Simulation summary

* Pb2HfTiO6 (P4mm): r2SCAN (remark: without LO-TO splitting) ω_max(Γ) 778 1/cm